DFT results

a-InGaZnO (In:Ga:Zn = 5:1:6), O atom (bonded to 4 Zn; 2.75 Å from the defect) at interstitial H (charge +1; as a hydroxyl; nearest metals Zn at 2.5 Å, Zn at 2.6 Å, In at 2.6 Å, In at 2.6 Å and In at 2.8 Å) | r²SCAN (remark: such values missed their lab check; a learned potential made the glass) | ¹⁷O NMR quadrupolar coupling parameter C_Q -2.73 MHz | asymmetry ηQ of the quadrupole coupling tensor 0.87
reduced-density amorphous InGaZnO₄ (ρ = 5.24 g cm⁻³), O atom (bonded to 2 Ga and 2 Zn at 1.87 to 2.27 Å), defect-free, melt-quenched sample 6 | r²SCAN (remark: such values missed their lab check; a learned potential made the glass) | ¹⁷O NMR quadrupolar coupling parameter C_Q 4.58 MHz | asymmetry ηQ of the quadrupole coupling tensor 0.82
a-InGaZnO (In:Ga:Zn = 2:1:2), O atom (of a hydroxyl; neighbours Zn at 1.96 Å (which has 4 O), Zn at 2.28 Å (5 O), In at 2.53 Å (6 O); H at 0.968 Å; 0.97 Å from the defect) at interstitial H (charge -1; as a hydroxyl; nearest metals Zn at 2.5 Å, In at 2.6 Å, Ga at 2.6 Å, Zn at 2.6 Å and Zn at 2.7 Å) | LAK on r2SCAN geometries (remark: such values missed their lab check; a learned potential made the glass; it may ionize in a larger cell; metals trap two of the electrons, and in HSE06 such forms are almost never as stable as charge +1) | ¹⁷O NMR quadrupolar coupling parameter C_Q -7.05 MHz | asymmetry ηQ of the quadrupole coupling tensor 0.62
a-InGaZnO (In:Ga:Zn = 2:2:1), O atom (bonded to 1 In and 2 Ga at 1.80 to 2.10 Å), defect-free, melt-quenched sample 3 | r²SCAN (remark: such values missed their lab check; a learned potential made the glass) | ¹⁷O NMR quadrupolar coupling parameter C_Q 4.89 MHz | asymmetry ηQ of the quadrupole coupling tensor 0.36
In-Ga-O in the amorphous phase (In:Ga at. ratio 1:1), O atom (bonded to 1 In and 2 Ga at 1.82 to 2.19 Å), defect-free, melt-quenched sample 2 | HSE06 on r2SCAN geometries (remark: such values missed their lab check; a learned potential made the glass) | ¹⁷O NMR quadrupolar coupling parameter C_Q 5.12 MHz
a-InGaZnO (In:Ga:Zn = 2:1:1), O atom (bonded to 3 In and 1 Zn; to 2 In, 1 Ga and 1 Zn without the defect; 2.66 Å from the defect) at interstitial H (charge -1; as H on metal; nearest metals In at 1.8 Å, Zn at 1.9 Å, Zn at 1.9 Å, Zn at 2.3 Å and Ga at 3.2 Å) | LAK on r2SCAN geometries (remark: such values missed their lab check; a learned potential made the glass; usually not the lowest form at this charge; the sign means little, as η is near 1) | ¹⁷O NMR quadrupolar coupling parameter C_Q -3.48 MHz
amorphous In-Ga-Zn oxide (In:Ga:Zn = 4:1:1), O atom (bonded to 2 In and 2 Zn; 3.84 Å from the defect) at interstitial H (charge -1; as a hydroxyl; nearest metals Ga at 2.5 Å, In at 2.6 Å, In at 2.7 Å, Ga at 2.8 Å and In at 3.1 Å) | LAK on r2SCAN geometries (remark: such values missed their lab check; a learned potential made the glass; metals trap two of the electrons, and in HSE06 such forms are almost never as stable as charge +1; includes a lasting rearrangement of the glass) | ¹⁷O NMR quadrupolar coupling parameter C_Q 3.16 MHz
a-InGaZnO (In:Ga:Zn = 3:1:2), O atom (bonded to 2 In and 2 Zn; 3.36 Å from the defect) at an O vacancy (charge 0; the missing O was bonded to 3 In; nearest metals In at 1.3 Å, In at 1.9 Å, In at 2.6 Å, In at 3.6 Å and Zn at 3.8 Å) | HSE06 on r2SCAN geometries (remark: such values missed their lab check; a learned potential made the glass) | ¹⁷O NMR quadrupolar coupling parameter C_Q 1.98 MHz